First-principles data

According to r2SCAN on r2SCAN+rVV10 geometries, a surface O atom (bonded to Si, and to C of the adsorbate; 0.2 Å below the adsorbate-free surface's top heavy atom) beside reacted MeCHO (inserted into a surface Si-O bond) on surface of dried amorphous SiO₂, with exposed Si atoms under strain and 1.4 free OH per square nanometre (adsorbate coverage of 0.69 per nm²) (remark: one small patch, and a learned potential made the glass; the surface is metastable, as it has a lower form; other products may be lower) has a Bader charge on O in the ground state of -1.38 e and an atoms-in-molecules (AIM) charge on O with the core vacancy present and its charge counted of -0.77 e.